aqueous [Ti(HCO3)(OH)3(H2O)2], distorted octahedral, singlet, ligand bound by 1 O, protonated at O; ligand, in any protonation state: carbonate
functional: ωB97M-V/SMD//B3LYP-D4 with no outer waters
Ti IAO atomic charge: 1.49 e
intrinsic atomic orbital charge on the carbonate ligand: -0.66 e
average IAO charge per water ligand: 0.15 e
mean IAO charge of the hydroxo ligands: -0.38 e
most positive H atomic charge (IAO): 0.434 e

[Ti(C₅H₇NO₄)(OH)₂(H₂O)]⁰(aq), distorted octahedral, singlet, ligand bound by 1 amine N and 2 carboxyl O; ligand, in any protonation state: L-glutamate
functional: ωB97M-V/SMD//B3LYP-D4 with no outer waters
Ti IAO atomic charge: 1.46 e
intrinsic atomic orbital charge on the L-glutamate ligand: -0.99 e
mean IAO charge of the hydroxo ligands: -0.32 e
total IAO partial charge of the H₂O ligand: 0.17 e
most positive H atomic charge (IAO): 0.440 e

monoanion [Ti(C₆H₄O₂)(OH)₃(H₂O)]⁻ in water solution, distorted octahedral, singlet, ligand bound by 2 phenolic O; ligand, in any protonation state: catecholate
functional: ωB97M-V/SMD//B3LYP-D4 with no outer waters
Ti IAO atomic charge: 1.46 e
intrinsic atomic orbital charge on the catecholate ligand: -1.21 e
mean IAO charge of the hydroxo ligands: -0.45 e
total IAO partial charge of the H₂O ligand: 0.11 e
most positive H atomic charge (IAO): 0.423 e

[Ti(C₉H₆NO)(OH)₃(H₂O)]⁰(aq), distorted octahedral, singlet, ligand bound by 1 phenolic O and 1 ring N; ligand, in any protonation state: 8-hydroxyquinolinate
functional: ωB97M-V/SMD//B3LYP-D4 with no outer waters
Ti IAO atomic charge: 1.46 e
intrinsic atomic orbital charge on the 8-hydroxyquinolinate ligand: -0.38 e
mean IAO charge of the hydroxo ligands: -0.40 e
total IAO partial charge of the H₂O ligand: 0.13 e
most positive H atomic charge (IAO): 0.429 e